First-principles data

At the HSE06 on r²SCAN geometries level, an In atom (bonded to 6 O; to 5 O without the defect; 3.51 Å from the defect) at interstitial H (charge -1; as a hydroxyl; nearest metals Zn at 2.2 Å, Zn at 2.3 Å, In at 2.5 Å, In at 2.6 Å and In at 2.7 Å) in InGaZnO4 quenched into the amorphous state at 270 K ps⁻¹ (remark: such values missed their lab check, which had only other elements; a learned potential made the glass; metals trap two of the electrons, and in HSE06 such forms are almost never as stable as charge +1; includes a lasting rearrangement of the glass) shows a ¹¹⁵In NQCC (C_Q) of 168 MHz.